{"compound": "wurtzite AlN", "system": "Hf_Al-v_N pair, q = -2", "method": "r²SCAN", "remark": "such values missed their lab check", "initial-state N 1s core-level binding-energy shift relative to the perfect crystal, averaged over 3 atoms 2.6 Å from the defect center [eV]": -1.01, "initial-state N 1s core-level shift ΔE_B with respect to the perfect crystal for the atom at 2.9 Å from the defect centre [eV]": -0.76, "initial-state N 1s core-level binding-energy shift relative to the perfect crystal, averaged over 2 atoms 3.3 Å from the defect center [eV]": -1.27, "initial-state N 1s core-level binding-energy shift relative to the perfect crystal, averaged over 2 atoms 3.4 Å from the defect center [eV]": -1.32, "initial-state N 1s core-level binding-energy shift relative to the perfect crystal, averaged over 2 atoms 3.6 Å from the defect center [eV]": -1.02, "initial-state N 1s core-level binding-energy shift relative to the perfect crystal, averaged over 2 atoms 3.8 Å from the defect center [eV]": -0.82}
{"compound": "BN", "space_group": "F-43m", "system": "O_N-Si_B pair, q = 0", "method": "r²SCAN", "remark": "such values missed their lab check", "initial-state N 1s core-level shift ΔE_B with respect to the perfect crystal for the atom at 2.0 Å from the defect centre [eV]": -0.16, "initial-state N 1s core-level binding-energy shift relative to the perfect crystal, averaged over 2 atoms 2.3 Å from the defect center [eV]": -0.10, "initial-state N 1s core-level binding energy shift relative to the pristine crystal, averaged over 2 atoms at 2.6 Å from the defect center (lower value of 2 inequivalent site types at that distance) [eV]": -0.08, "nitrogen 1s initial-state chemical shift in binding energy, referenced to the perfect lattice and averaged over the 2 atoms in the higher-valued of 2 distinct sets lying 2.6 Å from the centre of the defect [eV]": 0.37, "initial-state N 1s core-level shift ΔE_B with respect to the perfect crystal for the atom at 2.8 Å from the defect centre [eV]": -0.27, "initial-state N 1s core-level binding-energy shift relative to the perfect crystal, averaged over 2 atoms 3.0 Å from the defect center [eV]": 0.01}